Simulation summary

Within DD-RSH-CAM, the point defect Li_Zn in orthorhombic ordered Mg0.5Zn0.5O [No. 26] (ordered phase of the alloy) (remark: this method missed its lab check on levels) is found to have a spectral width of the emission at T = 300 K (e⁻ capture, initial q = 0) of 0.73 eV.
Mn on Al's site in ScAl7N8 [Cm] (an ordered alloy, on the 2a site with 4 N neighbours at a mean 1.91 Å) was studied in HSE06 hybrid DFT (remark: this method missed its lab check on levels), where its spectral width of the emission at T = 300 K (e⁻ capture, initial q = 0) equals 0.66 eV.
C on F's site in CaF2 [Fm-3m] was studied in DD-RSH-CAM, where its spectral width of the emission at T = 300 K (e⁻ capture, initial q = +3) equals 1.24 eV.
Within HSE06 hybrid DFT, Sc on Pb's site in tetragonal PbTiO3 [P4mm] (remark: this method missed its lab check on levels) is found to have an emission FWHM at 300 K for hole capture in charge state 0 of 0.68 eV.
Within DD-RSH-CAM, a K-on-Zn substitution in magnesium zinc selenide MgZn7Se8 [F-43m] (atomically ordered alloy, substitution at the 4b Wyckoff site, 4 neighbouring Se atoms, average site–Se distance 2.47 Å) (remark: a lower state may be missing; this method missed its lab check on levels) is found to have a spectral width of the emission at T = 300 K (e⁻ capture, initial q = 0) of 0.28 eV.
Within DD-RSH-CAM, the point defect Co_i in B-diniobium pentoxide (remark: a lower state may be missing; this method missed its lab check on levels) is found to have a spectral width of the emission at T = 300 K (e⁻ capture, initial q = +3) of 0.69 eV.
Within HSE06 hybrid DFT, the point defect C_i in α-beryllium monoxide (remark: a lower state may be missing; this method missed its lab check on levels) is found to have an emission FWHM at 300 K for hole capture in charge state -1 of 1.05 eV.
Within DD-RSH-CAM, Pd on the Dy site in C-type Dy2O3 (substitutional site 8a, coordination number 6 with O ligands, mean bond length at the site 2.28 Å) (remark: a charge may not be stable) is found to have a spectral width of the emission at T = 300 K (e⁻ capture, initial q = 0) of 0.83 eV.
Within HSE06 hybrid DFT, the point defect Ce_Y in Y3Al5O12 garnet (remark: not checked against measurements) is found to have a spectral width of the emission at T = 300 K (e⁻ capture, initial q = +1) of 0.73 eV.
Within DD-RSH-CAM, the point defect Ag_Al in monoclinic ordered Ga0.125Al0.875N [No. 8] (chemically ordered alloy, 2a site, 4 N neighbors, mean bond length 1.90 Å) is found to have a spectral width of the emission at T = 300 K (e⁻ capture, initial q = -1) of 0.55 eV.
Within DD-RSH-CAM, the point defect Si_S in cubic ordered ZnSe0.25S0.75 [No. 215] (ordered phase of the alloy) is found to have an emission FWHM at 300 K for hole capture in charge state -1 of 0.39 eV.
The point defect Ir_Ga in cubic ordered Ga0.25Al0.75P [No. 215] (ordered phase of the alloy) was studied in DD-RSH-CAM, where its spectral width of the emission at T = 300 K (e⁻ capture, initial q = +1) equals 0.28 eV.
Within DD-RSH-CAM, Co on Al's site in InAl3P4 [P-43m] (an ordered alloy) (remark: this method missed its lab check on levels) is found to have a spectral width of the emission at T = 300 K (e⁻ capture, initial q = 0) of 0.24 eV.
Within HSE06 hybrid DFT, interstitial Co in HfO2 [P42/nmc] (remark: a lower state may be missing; this method missed its lab check on levels) is found to have an emission FWHM at 300 K for hole capture in charge state +1 of 0.65 eV.
The point defect Fe_Ta in Aurivillius-phase strontium bismuth tantalum oxide [No. 36] was studied in HSE06 hybrid DFT (remark: may be too deep; this method missed its lab check on levels), where its spectral width of the emission at T = 300 K (e⁻ capture, initial q = -1) equals 0.84 eV.
Within DD-RSH-CAM, the point defect K_Al in CuAu-I Ga0.5Al0.5As (ordered phase of the alloy) is found to have a spectral width of the emission at T = 300 K (e⁻ capture, initial q = -1) of 0.30 eV.
The point defect Pt_Al in cubic aluminium antimonide was studied in HSE06 hybrid DFT, where its spectral width of the emission at T = 300 K (e⁻ capture, initial q = 0) equals 0.24 eV.
The point defect Mo_Ba in rhombohedral barium metatitanate was studied in HSE06 hybrid DFT, where its spectral width of the emission at T = 300 K (e⁻ capture, initial q = +4) equals 0.72 eV.
Within HSE06 hybrid DFT, the point defect Ag_Y in monoclinic YAl3N4 [No. 8] (ordered phase of the alloy) is found to have an emission FWHM at 300 K for hole capture in charge state -2 of 0.51 eV.
The point defect Nb_Zn in cubic ordered Mg0.25Zn0.75Se [No. 215] (ordered phase of the alloy) was studied in DD-RSH-CAM, where its spectral width of the emission at T = 300 K (e⁻ capture, initial q = +2) equals 0.33 eV.
Within DD-RSH-CAM, the point defect Ti_Hf in 1T-hafnium(IV) sulfide [No. 164] (remark: this method missed its lab check on levels) is found to have an emission FWHM at 300 K for hole capture in charge state -1 of 0.40 eV.
Within DD-RSH-CAM, the point defect C_S in sphalerite (zinc monosulfide) (remark: a charge may not be stable) is found to have a spectral width of the emission at T = 300 K (e⁻ capture, initial q = 0) of 0.46 eV.
Within HSE06 hybrid DFT, the point defect Cu_Mg in cubic ordered Mg0.75Cd0.25Te [No. 215] (ordered phase of the alloy) (remark: this method missed its lab check on levels) is found to have a spectral width of the emission at T = 300 K (e⁻ capture, initial q = 0) of 0.26 eV.
Within DD-RSH-CAM, the point defect Re_Mg in tetragonal ordered Mg0.5Zn0.5Se [No. 115] (ordered phase of the alloy) is found to have an emission FWHM at 300 K for hole capture in charge state 0 of 0.38 eV.